With scalar-relativistic r2SCAN, we obtain for an isolated system of one neutral beryllium atom and one neutral yttrium atom (lowest-lying state found, measured from the free-atom dissociation limit) (remark: not checked against measurements) an interaction energy at a separation of 0.8 Å of 91.60 eV, an interaction energy at a separation of 0.9 Å of 59.57 eV, an interaction energy at a separation of 1 Å of 38.65 eV, an interaction energy at a separation of 1.1 Å of 25.18 eV, an interaction energy at a separation of 1.2 Å of 16.63 eV and an interaction energy at a separation of 1.3 Å of 11.24 eV.

Calculations on an isolated system of one neutral lithium atom and one neutral ruthenium atom (lowest-lying state found, measured from the free-atom dissociation limit) with scalar-relativistic Hartree-Fock (remark: not checked against measurements) yield an interaction energy at a separation of 0.35 Å of 807.7 eV, an interaction energy at a separation of 0.4 Å of 569.7 eV, an interaction energy at a separation of 0.45 Å of 409.4 eV, an interaction energy at a separation of 0.5 Å of 300.3 eV, an interaction energy at a separation of 0.6 Å of 171.3 eV and an interaction energy at a separation of 0.7 Å of 103.6 eV.

With scalar-relativistic Hartree-Fock, we obtain for an isolated pair of neutral Zn and Zr atoms (lowest electronic state found, relative to the separate atoms) (remark: not checked against measurements) an interaction energy at a separation of 0.7 Å of 572.3 eV, an interaction energy at a separation of 0.8 Å of 332.2 eV, an interaction energy at a separation of 0.9 Å of 204.2 eV, an interaction energy at a separation of 1 Å of 130.8 eV, an interaction energy at a separation of 1.1 Å of 86.02 eV and an interaction energy at a separation of 1.2 Å of 57.58 eV.

With scalar-relativistic Hartree-Fock, we obtain for a neutral Se atom interacting with a second neutral Se atom in vacuum (lowest-lying state found, measured from the free-atom dissociation limit) (remark: not checked against measurements) an interaction energy at a separation of 0.25 Å of 11686.9 eV, an interaction energy at a separation of 0.3 Å of 7533.0 eV, an interaction energy at a separation of 0.35 Å of 5032.7 eV, an interaction energy at a separation of 0.4 Å of 3528.8 eV, an interaction energy at a separation of 0.45 Å of 2517.3 eV and an interaction energy at a separation of 0.5 Å of 1837.2 eV.

With scalar-relativistic Hartree-Fock, we obtain for an isolated system of one neutral titanium atom and one neutral technetium atom (lowest-lying state found, measured from the free-atom dissociation limit) (remark: not checked against measurements) an interaction energy at a separation of 0.25 Å of 9798.4 eV, an interaction energy at a separation of 0.3 Å of 6539.0 eV, an interaction energy at a separation of 0.35 Å of 4379.9 eV, an interaction energy at a separation of 0.4 Å of 3044.7 eV, an interaction energy at a separation of 0.45 Å of 2191.3 eV and an interaction energy at a separation of 0.5 Å of 1612.6 eV.

Calculations on an isolated system of one neutral iron atom and one neutral technetium atom (lowest-lying state found, measured from the free-atom dissociation limit) with scalar-relativistic r2SCAN (remark: not checked against measurements; r2SCAN's free Tc atom has a configuration that isn't the lowest in CCSD(T)) yield an interaction energy at a separation of 0.9 Å of 168.6 eV, an interaction energy at a separation of 1 Å of 98.27 eV, an interaction energy at a separation of 1.1 Å of 56.92 eV, an interaction energy at a separation of 1.2 Å of 32.04 eV, an interaction energy at a separation of 1.3 Å of 17.23 eV and an interaction energy at a separation of 1.4 Å of 8.599 eV.

With scalar-relativistic LDA, we obtain for an isolated system of one neutral rubidium atom and one neutral lutetium atom (lowest-lying state found, measured from the free-atom dissociation limit) (remark: not checked against measurements) an interaction energy at a separation of 1.4 Å of 42.75 eV, an interaction energy at a separation of 1.5 Å of 29.66 eV, an interaction energy at a separation of 1.6 Å of 20.72 eV, an interaction energy at a separation of 1.8 Å of 10.22 eV, an interaction energy at a separation of 2 Å of 5.104 eV and an interaction energy at a separation of 2.2 Å of 2.562 eV.

With scalar-relativistic CCSD(T), we obtain for an isolated pair of neutral Cr atoms (lowest electronic state found, relative to the separate atoms) (remark: not checked against measurements) an interaction energy at a separation of 1.5 Å of 0.434 eV, an interaction energy at a separation of 1.6 Å of -0.187 eV and an interaction energy at a separation of 1.8 Å of -0.485 eV.

With scalar-relativistic r2SCAN, we obtain for an isolated system of one neutral cobalt atom and one neutral rhenium atom (lowest-lying state found, measured from the free-atom dissociation limit) (remark: not checked against measurements) an interaction energy at a separation of 0.3 Å of 11009.0 eV, an interaction energy at a separation of 0.35 Å of 7266.2 eV, an interaction energy at a separation of 0.4 Å of 4898.7 eV, an interaction energy at a separation of 0.45 Å of 3413.0 eV, an interaction energy at a separation of 0.5 Å of 2444.7 eV and an interaction energy at a separation of 0.6 Å of 1310.4 eV.

Calculations on an isolated system of one neutral titanium atom and one neutral indium atom (lowest-lying state found, measured from the free-atom dissociation limit) with scalar-relativistic ωB97M-V (remark: not checked against measurements) yield an interaction energy at a separation of 0.6 Å of 1027.8 eV, an interaction energy at a separation of 0.7 Å of 587.5 eV, an interaction energy at a separation of 0.8 Å of 355.8 eV, an interaction energy at a separation of 0.9 Å of 227.0 eV, an interaction energy at a separation of 1 Å of 150.1 eV and an interaction energy at a separation of 1.1 Å of 101.1 eV.

With scalar-relativistic MP2, we obtain for an isolated pair of neutral Al and Hf atoms (lowest electronic state found, relative to the separate atoms) (remark: not checked against measurements) an interaction energy at a separation of 0.7 Å of 425.1 eV and an interaction energy at a separation of 0.8 Å of 265.6 eV.

Calculations on an isolated pair of neutral P and Zr atoms (lowest electronic state found, relative to the separate atoms) with scalar-relativistic LDA (remark: not checked against measurements) yield an interaction energy at a separation of 1.1 Å of 69.44 eV, an interaction energy at a separation of 1.2 Å of 43.53 eV, an interaction energy at a separation of 1.3 Å of 27.11 eV, an interaction energy at a separation of 1.4 Å of 16.24 eV, an interaction energy at a separation of 1.5 Å of 8.612 eV and an interaction energy at a separation of 1.6 Å of 3.368 eV.

Calculations on an isolated system of one neutral carbon atom and one neutral gold atom (lowest-lying state found, measured from the free-atom dissociation limit) with scalar-relativistic ωB97M-V (remark: not checked against measurements) yield an interaction energy at a separation of 1.1 Å of 26.04 eV, an interaction energy at a separation of 1.2 Å of 14.13 eV, an interaction energy at a separation of 1.3 Å of 6.859 eV, an interaction energy at a separation of 1.4 Å of 2.467 eV, an interaction energy at a separation of 1.5 Å of -0.111 eV and an interaction energy at a separation of 1.6 Å of -1.545 eV.

With scalar-relativistic PBE0, we obtain for an isolated system of one neutral carbon atom and one neutral platinum atom (lowest-lying state found, measured from the free-atom dissociation limit) (remark: not checked against measurements; lacks spin-orbit coupling, which matters here) an interaction energy at a separation of 1.4 Å of -3.405 eV and an interaction energy at a separation of 1.5 Å of -5.317 eV.

With scalar-relativistic Hartree-Fock, we obtain for an isolated system of one neutral hydrogen atom and one neutral gold atom (lowest-lying state found, measured from the free-atom dissociation limit) (remark: not checked against measurements) an interaction energy at a separation of 1.3 Å of -0.796 eV.

Calculations on an isolated system of one neutral potassium atom and one neutral rhodium atom (lowest-lying state found, measured from the free-atom dissociation limit) with scalar-relativistic PBE0 (remark: not checked against measurements) yield an interaction energy at a separation of 2 Å of 0.050 eV and an interaction energy at a separation of 2.2 Å of -0.456 eV.